Simulation summary

According to r²SCAN, an O atom (bonded to 3 Ga; 3.60 Å from the defect) at an O vacancy holding one H (charge +1; as H on metal; the missing O was bonded to 2 Ga and 1 Zn; nearest metals Ga at 1.8 Å, Ga at 2.2 Å, Zn at 2.4 Å, Ga at 2.9 Å and Ga at 3.1 Å) in amorphous Ga-Zn oxide (Ga:Zn = 5:1) (remark: not checked against measurements; a learned potential made the glass; without the cell's charged background, about 0.2 eV higher per unit of positive charge; with the core hole its sign may differ) has an initial-state O 1s binding energy relative to the average for oxygen in the defect-free film of -0.03 eV and an initial-state contribution to the O 1s binding energy shift, referenced to the same atom with no defect present of 0.07 eV.